Computed values

Q: What does ωB97X-D3(BJ) give for the vapor-phase ligand metathesis of RhCl3 with Ga(CH3)3 giving Rh(CH3)Cl2 and Ga(CH3)2Cl (remark: a ground state's spin is unsure)?
A: The ΔS_rxn at 298 K and 1 bar is 13.7 J/(mol K) and the ΔZPVE from reactants to products is 3.3 kJ/mol.

Q: What does ωB97X-D3(BJ) give for the gas-phase abstraction Ru(chd)(CO)3 + Br → Ru(cyclo[CH2CHCHCHCHCH])(CO)3 + HBr (chd: 1,3-cyclohexadiene)?
A: The ΔS_rxn at 298 K and 1 bar is 45.2 J/(mol K) and the ΔZPVE from reactants to products is -21.2 kJ/mol.

Task: estimate the ωB97X-D3(BJ) result for Nb(N(CH3)2)5(g) + CH3OH(g) → Nb(N(CH3)2)4(CH3O)(g) + HN(CH3)2(g).
Answer: ΔS_rxn at 298 K and 1 bar 32.4 J/(mol K) and ΔZPVE from reactants to products 1.3 kJ/mol

Q: What does ωB97X-D3(BJ) give for the gas-phase protolysis of the iridium hexafluoroacetylacetonate Ir(hfac)(CO)2 by CH3OH to Ir(CH3O)(CO)2 + enol Hhfac (Hhfac: hexafluoroacetylacetone (enol), hfac: hexafluoroacetylacetonate)?
A: The ΔS_rxn at 298 K and 1 bar is 40.2 J/(mol K) and the ΔZPVE from reactants to products is 0.1 kJ/mol.

Q: What does ωB97X-D3(BJ) give for the gas-phase ligand exchange Ti(CH3)2Cp2 + AlCl3 → Ti(CH3)2CpCl + AlCpCl2?
A: The ΔS_rxn at 298 K and 1 bar is 52.7 J/(mol K) and the ΔZPVE from reactants to products is -8.6 kJ/mol.

Task: estimate the ωB97X-D3(BJ) result for the gas-phase protolysis TaH2Cp2(OH) + H2O → TaHCp2(OH)2 + H2.
Answer: ΔS_rxn at 298 K and 1 bar -31.0 J/(mol K) and ΔZPVE from reactants to products -10.2 kJ/mol

Task: estimate the PBE0-D3(BJ) result for the gas-phase reaction HfCpMe3 → HfCpMe2 + Me (remark: not checked against measurements).
Answer: entropy of reaction at 298 K and 1 bar 158 J/(mol K)

Q: What does ωB97X-D3(BJ) give for the gas-phase ligand exchange Sn(N(CH3)2)4 + BH3 → SnH(N(CH3)2)3 + BH2N(CH3)2?
A: The ΔS_rxn at 298 K and 1 bar is 28.8 J/(mol K) and the ΔZPVE from reactants to products is 9.6 kJ/mol.

Task: estimate the ωB97X-D3(BJ) result for the reaction of Zn(C2H5)(NH2) with NH3 to form Zn(NH2)2 and C2H6 in the gas phase.
Answer: ΔS_rxn at 298 K and 1 bar -12.6 J/(mol K) and ΔZPVE from reactants to products 2.3 kJ/mol

Q: What does ωB97X-D3(BJ) give for the reaction of GeH4 with (CH3)3CNH2 to form GeH3NHC(CH3)3 and H2 in the gas phase?
A: The ΔS_rxn at 298 K and 1 bar is -23.2 J/(mol K) and the ΔZPVE from reactants to products is -16.5 kJ/mol.

Task: estimate the ωB97X-D3(BJ) result for Sb(N(CH3)2)3 + HI → Sb(N(CH3)2)2I + HN(CH3)2 (gas phase).
Answer: ΔS_rxn at 298 K and 1 bar 31.3 J/(mol K) and ΔZPVE from reactants to products 16.5 kJ/mol

Q: What does ωB97X-D3(BJ) give for the gas-phase abstraction Ta(CH3O)5 + Cl → Ta(CH3O)4(HCHO) + HCl?
A: The ΔS_rxn at 298 K and 1 bar is 29.2 J/(mol K) and the ΔZPVE from reactants to products is -20.3 kJ/mol.

Q: What does ωB97X-D3(BJ) give for vapor-phase SiF2 insertion into a bond of Si(CH3)4 producing CH3Si(CH3)2SiF2CH3?
A: The ΔS_rxn at 298 K and 1 bar is -140.0 J/(mol K) and the ΔZPVE from reactants to products is 6.9 kJ/mol.

Q: What does ωB97X-D3(BJ) give for the gas-phase abstraction Rh(EtCp)(cod) + OH → Rh(cyclo[CH2CH2CHCHCH2CHCHCH])(EtCp) + H2O (cod: 1,5-cyclooctadiene)?
A: The ΔS_rxn at 298 K and 1 bar is 18.7 J/(mol K) and the ΔZPVE from reactants to products is -4.3 kJ/mol.

Task: estimate the ωB97X-D3(BJ) result for the gas-phase abstraction Ti(CH3)Cl3 + SiCl3 → Ti(CH3)Cl2 + SiCl4.
Answer: ΔS_rxn at 298 K and 1 bar 1.0 J/(mol K) and ΔZPVE from reactants to products -1.9 kJ/mol

Q: What does ωB97X-D3(BJ) give for Pt(CH3)2(cod) + GeH4 → PtH(GeH3)(CH3)2(cod) (gas phase, oxidative addition) (cod: 1,5-cyclooctadiene) (remark: the path may end in a higher isomer of the product)?
A: The ΔS_rxn at 298 K and 1 bar is -158.6 J/(mol K) and the ΔZPVE from reactants to products is 14.4 kJ/mol.

Q: What does ωB97X-D3(BJ) give for the vapor-phase ligand metathesis of TiF4 with In(CH3)3 giving Ti(CH3)F3 and In(CH3)2F?
A: The ΔS_rxn at 298 K and 1 bar is 9.9 J/(mol K) and the ΔZPVE from reactants to products is -0.7 kJ/mol.

Q: What does ωB97X-D3(BJ) give for the reaction of SiH2I2 with H2O2 to form SiHI2OOH and H2 in the gas phase?
A: The ΔS_rxn at 298 K and 1 bar is -36.9 J/(mol K) and the ΔZPVE from reactants to products is -17.5 kJ/mol.

Task: estimate the ωB97X-D3(BJ) result for the gas-phase insertion WH2Cp2 + GeH2 → WH(GeH3)Cp2.
Answer: ΔS_rxn at 298 K and 1 bar -158.7 J/(mol K) and ΔZPVE from reactants to products 13.8 kJ/mol

Q: What does ωB97X-D3(BJ) give for the gas-phase protolysis MoH2Cp2 + (CH3)2NNH2 → MoH(CH3N(CH3)NH)Cp2 + H2?
A: The ΔS_rxn at 298 K and 1 bar is -59.5 J/(mol K) and the ΔZPVE from reactants to products is -19.7 kJ/mol.

Q: What does ωB97X-D3(BJ) give for the gas-phase protolysis InCl3 + HBr → InBrCl2 + HCl?
A: The ΔS_rxn at 298 K and 1 bar is 6.9 J/(mol K) and the ΔZPVE from reactants to products is 0.9 kJ/mol.

Q: What does ωB97X-D3(BJ) give for the reaction of Al(CH3)2F with HF to form Al(CH3)F2 and CH4 in the gas phase?
A: The ΔS_rxn at 298 K and 1 bar is -18.3 J/(mol K) and the ΔZPVE from reactants to products is 7.6 kJ/mol.

Q: What does ωB97X-D3(BJ) give for the gas-phase ligand exchange MoH3Cl2 + BH3 → MoH4Cl + BH2Cl?
A: The ΔS_rxn at 298 K and 1 bar is 14.4 J/(mol K) and the ΔZPVE from reactants to products is 0.0 kJ/mol.

Q: What does ωB97X-D3(BJ) give for the reaction of MoCl3F with HF to form MoCl2F2 and HCl in the gas phase?
A: The ΔS_rxn at 298 K and 1 bar is 8.5 J/(mol K) and the ΔZPVE from reactants to products is -4.7 kJ/mol.

Task: estimate the ωB97X-D3(BJ) result for the gas-phase ligand exchange Ti(N(CH3)2)2Cl2 + Al(CH3)3 → Ti(N(CH3)2)(CH3)Cl2 + Al(N(CH3)2)(CH3)2.
Answer: ΔS_rxn at 298 K and 1 bar 0.7 J/(mol K) and ΔZPVE from reactants to products 1.5 kJ/mol

Q: What does ωB97X-D3(BJ) give for the gas-phase activation of HI by Rh(Me-amd)(CO) to give the oxidative addition product RhH(Me-amd)I(CO) (Me-amd: N,N'-dimethylacetamidinate)?
A: The ΔS_rxn at 298 K and 1 bar is -150.9 J/(mol K) and the ΔZPVE from reactants to products is 10.1 kJ/mol.

Q: What does ωB97X-D3(BJ) give for the gas-phase reaction Mo(CO)5 + Si(OH)3(Si(OH)3) → Mo(Si(OH)3)2(CO)5 (second reactant: a molecular model of an oxygen vacancy, which is an Si-Si bond; surface modeled: silica)?
A: The ΔS_rxn at 298 K and 1 bar is -218.0 J/(mol K) and the ΔZPVE from reactants to products is 10.7 kJ/mol.

Q: What does ωB97X-D3(BJ) give for the bimolecular gas-phase abstraction step OH + Pt(CH3)2(CO)2 → H2O + Pt(CH2)(CH3)(CO)2?
A: The ΔS_rxn at 298 K and 1 bar is 4.4 J/(mol K) and the ΔZPVE from reactants to products is -0.8 kJ/mol.

Q: What does ωB97X-D3(BJ) give for the reaction of WO(OH)2Cl2 with H2O to form WO(OH)3Cl and HCl in the gas phase?
A: The ΔS_rxn at 298 K and 1 bar is -2.3 J/(mol K) and the ΔZPVE from reactants to products is -7.1 kJ/mol.

Task: estimate the ωB97X-D3(BJ) result for the homogeneous gas reaction in which Ru(CH2CHCH2)2 oxidatively adds Si2H6 to afford Ru(CH2CHCH2)2(SiH3)2.
Answer: ΔS_rxn at 298 K and 1 bar -189.1 J/(mol K) and ΔZPVE from reactants to products 17.7 kJ/mol

Q: What does ωB97X-D3(BJ) give for the gas-phase abstraction Rh(MeCp)(chd) + NH2 → Rh(cyclo[C(CH2)CHCHCHCH])(chd) + NH3 (chd: 1,3-cyclohexadiene)?
A: The ΔS_rxn at 298 K and 1 bar is 0.0 J/(mol K) and the ΔZPVE from reactants to products is 3.6 kJ/mol.

Q: What does ωB97X-D3(BJ) give for the gas-phase protolysis SiH2Cl2 + CH3CH(CH3)OH → SiHCl2OCH(CH3)2 + H2?
A: The ΔS_rxn at 298 K and 1 bar is -57.9 J/(mol K).